{"compound": "Br6 Ge1 Sc1 Tl1", "space_group": "P312", "method": "r2SCAN meta-GGA", "V/N [Å^3/atom]": 35}
{"compound": "As1 Bi1 O4", "space_group": "I41/a", "method": "GGA-PBEsol", "elastic modulus C33 [GPa]": 183.4, "elastic modulus C44 [GPa]": 45.27, "VRH Poisson's ratio": 0.350, "longitudinal wave velocity of the polycrystalline aggregate [km/s]": 5.155, "isotropic aggregate VS [km/s]": 2.476, "ΘD (elastic) [K]": 355.6}
{"compound": "LaZn2P2", "space_group": "I4/mmm", "method": "r2SCAN meta-GGA", "E_f [eV per atom]": -0.8}
{"compound": "Ga1 In4 P2 Sb3", "space_group": "R3m", "method": "GGA-PBEsol", "V/N [Å^3/atom]": 30}
{"compound": "Sr3SbBr3", "space_group": "Pm-3m", "method": "r2SCAN meta-GGA", "calculated minimum direct band gap [eV]": 1.881}
{"compound": "Mo1 W3", "space_group": "Pm-3n", "method": "r2SCAN meta-GGA", "V/N [Å^3/atom]": 16}
{"compound": "O3 Sr2 Zn1", "space_group": "Immm", "method": "GGA-PBEsol", "V/N [Å^3/atom]": 15}
{"compound": "Cr1 P2", "space_group": "P63/mmc", "method": "r2SCAN meta-GGA", "lowest optical phonon frequency at Γ (imaginary shown as negative) [1/cm]": 120.8}